* a-InGaZnO4 at a low density of 4.75 g/cm³, Ga atom (bonded to 4 O; 3.82 Å from the defect) at interstitial H (charge -1; as a hydroxyl; nearest metals Zn at 2.5 Å, In at 2.6 Å, Zn at 2.6 Å, In at 3.0 Å and Zn at 3.0 Å): HSE06 on r2SCAN geometries (remark: such values missed their lab check; a learned potential made the glass; it may ionize in a larger cell; metals trap two of the electrons, and in HSE06 such forms are almost never as stable as charge +1; the sign means little, as η is near 1) NQCC C_Q for Ga-71 9.2 MHz